## ordered Sr<sub>0.25</sub>Ca<sub>0.75</sub>Cl<sub>2</sub> (No. 221)
GGA-PBEsol results
electron effective mass m*: 0.74 m_0

## K<sub>2</sub>SCl<sub>4</sub> (No. 139)
LDA (VWN) results
remark: doubtful
electron effective mass m*: 0.82 m_0